Simulation summary

Sr3Ca4 (space group I4/mmm), (101) surface, 9.0 Å film | HSE06 | density of electronic states g(E) within roughly 0.2 eV on either side of the Fermi level: 1.111 states/eV per atom
ZrRhCuSi2 (space group I-4m2), (100) surface, 5.6 Å film | HSE06 | density of electronic states g(E) within roughly 0.2 eV on either side of the Fermi level: 0.647 states/eV per atom